[r2SCAN+rVV10] GaN(000-1) with adsorbed H, reaction InCH3(g) + H* → InH(CH3)* (insertion in a surface bond) at a surface N atom, H on three top atoms in four, 1.05 nm² cell: In-N distance at the transition state (a bond that the reaction forms) = 3.33 Å, In-H distance at the transition state (a bond that the reaction forms) = 1.81 Å, N-H distance at the transition state (a bond that the reaction breaks) = 1.82 Å, lower bound on the transition state's imaginary frequency = 615 cm-1
[harmonic transition-state theory on RPBE//rev-vdW-DF2] Al(C2H5)2I* → Al(C2H5)I* + C2H5* on D0₂₃ ZrAl3(110) (Al-terminated) (remark: no saddle, as the path falls straight to the products; a reactant or product has no intact minimum; further bonds break past the saddle): log10 of the backward rate constant in s⁻¹ (300 °C, per site at unit coverages) = 9.1
[CCSD(T)//ωB97X-D3(BJ)] the gas-phase dissociative ionization e⁻ + Mo(NtBu)(NH2) → Mo(NtBu) + NH2⁺ + 2 e⁻ (remark: not checked against measurements; a ground state's spin is unsure; spin-contaminated): thermochemical threshold energy at 0 K = 15.06 eV
[hybrid DFT (HSE06)] 4H-SiC (P63mc), Al on Si's site next to Si on C's site, on the quasi-cubic site of C and the quasi-cubic site of Si, net spin 0 μB at charge +1 and 1 μB at charge 0 (remark: such barriers missed their lab check, and real ones can be far lower): Marcus capture barrier (electron capture at charge +1) = 1.96 eV, classical capture barrier from the configuration-coordinate curves (hole capture at charge 0) = 0.05 eV, Marcus capture barrier (hole capture at charge 0) = 0.03 eV
[DFT (PBEsol)] Ti diffusion along the coincidence interface of Ru(0001) with Ta-terminated WC-type TaN(0001), matched at 16:13 surface cells, rotated by 13.9°, TaN strained by 2.2% and 2.2% (remark: the same calculation in r2SCAN missed its lab check; an idealized interface): energy of the substitutional Ti above the most stable state of Ti there = 0.00 eV, energy of the pair of substitutional Ti and a vacancy on Ru sites above the most stable state of Ti there = 1.51 eV
[r2SCAN ΔSCF on r2SCAN+rVV10 geometries] pristine AlN (10-10) facet, surface N atom (bonded to H and 3 Al; level with the adsorbate-free surface's top heavy atom) beside reacted AsH3 (split into AsH2 (on Al) and H (on N)), coverage 1.08 per nm² (remark: its lab check passed, but had no case like this; other products may be lower): core-level N 1s binding energy (from the vacuum level of the adsorbate-free surface, calibrated to one measured line) = 402.81 eV, core-level N 1s binding-energy shift (relative to the substrate's own line) = 1.70 eV, initial-state part of the N 1s shift (relative to the substrate's own line) = 1.12 eV, final-state (screening) part of the N 1s shift (relative to the substrate's own line) = 0.58 eV
[r2SCAN on HSE06 geometries] m-HfO2, pair made of a barium substitutional on hafnium and copper at an interstitial site, charge 0, spin 1/2, about C1 symmetry, nucleus: O with 1 Cu at 1.93 Å and 3 Hf at 2.13 to 2.21 Å, 1.93 Å from the atom with the most spin: quadrupole coupling eQVzz/h of ¹⁷O = -3.33 MHz, net spin on the atom (in its Voronoi cell) = 0.110 electrons
[DFT (r2SCAN)] GaAs (F-43m), Te substituting for As at the As-core Lomer edge dislocation, Burgers vector 1/2⟨110⟩, line along ⟨110⟩, glide plane (001), core structure: 5/7 ring, one defect per 16.0 Å of line (remark: the crystal between the cell's cores is strongly sheared): distance from Te to its nearest atom (at the core, charge +1) = 2.63 Å, Löwdin charge of Te (at the core, charge +1) = 0.26 e, distance of its best site from the core's centre (charge +1) = 8.9 Å, excess Voronoi volume of its best site in the clean core (charge +1) = 2.0 %
[RPBE + harmonic transition-state theory on rescaled r2SCAN geometries and vibrations] RuTi (Pm-3m), F(i) diffusion, under 1 bar each of HF and H2, as if the solution stayed dilute and no compound formed (remark: not checked against measurements): log10 of the permeability in atoms/(m s) (100 °C) = -40.1, log10 of the permeability in atoms/(m s) (400 °C) = -14.4, log10 of the permeability in atoms/(m s) (800 °C) = -2.5
[RPBE//rev-vdW-DF2] SiH2Cl2 adsorbed on Si-terminated NiSi2(111) precovered with 1.7 PF3 per nm², 1.15 nm² cell (remark: the same calculation in rev-vdW-DF2 missed its lab check on clean surfaces; an adsorbed state may be short-lived): adsorption energy (negative if bound) = 0.22 eV, change in adsorption energy from the clean surface (positive if weaker) = 0.03 eV
[optB86b-vdW on r2SCAN geometries] WC (P-6m2), Ir on W's site, rich limits set by the pure elements or spontaneous vacancies, ignoring other compounds (remark: not checked against measurements): solution energy (W-rich, Ir from bulk Ir) = 1.96 eV, solution energy (C-rich, Ir from bulk Ir) = 1.47 eV
[rev-vdW-DF2] Hf(HCl)Cp(NH)Cl adsorbed on Hf/N-terminated HfN(100) (remark: this method missed its lab check; some starts fell apart, so it may be short-lived): formation energy (against Hf(s), CH4(g), HCl(g), NH3(g) and H2(g)) = 0.40 eV
[DFT (r2SCAN)] amorphous In2O3, In atom (bonded to 6 O; 2.65 Å from the defect) at interstitial H (charge +1; as a hydroxyl; nearest metals In at 2.5 Å, In at 2.6 Å, In at 2.6 Å, In at 3.0 Å and In at 3.4 Å) (remark: such values missed their lab check, which had only other elements; a learned potential made the glass): quadrupole coupling C_Q of ¹¹⁵In = -119 MHz, field-gradient asymmetry η = 0.78
[harmonic transition-state theory on RPBE//rev-vdW-DF2] elementary step H2* → 2 H* on the Si-terminated (112) surface of tetragonal WSi2 bearing 9.6 preadsorbed Cl per nm², 1.24 nm² cell (remark: a stray imaginary mode, so a lower structure may lie near; the surface itself rearranges; the layer rearranges into a lower form than its reference; the barrier may be far too high, as the path may not begin at the reactant's lowest pose; the saddle has no imaginary mode on a rigid slab; counts from the reactant's rearranged layer; the search may have missed a lower arrangement of the layer; may include a further rebuilding of the surface; DFT didn't follow the whole path): log10 of the forward rate constant in s⁻¹ (200 °C) = -0.7, log10 of the forward rate constant in s⁻¹ (300 °C) = 1.1, log10 of the forward rate constant in s⁻¹ (400 °C) = 2.3
[r2SCAN+rVV10] O/W(110) (2×1), 0.5 ML in threefold hollow sites, band of the symmetric W-N stretch of N bonded to two C and two W (mixed with the torsion of CH3 bonded to N; one mode per cell) at the reacting site after the step SiMe3(NMe2) → SiMe3* + NMe2*, 1.1 nm² cell (remark: not checked against measurements; the product may have lower forms): infrared intensity (per cell, field normal to the surface) = 0.6 km/mol
[rev-vdW-DF2] parallel bilayer of Bi2Te3 in AbCaB AbCaB stacking, sites lettered from the bottom, anions in capitals (remark: not checked against measurements): interlayer shear mode of rigid layers = 8.6 cm-1, interlayer breathing mode of rigid layers = 18.1 cm-1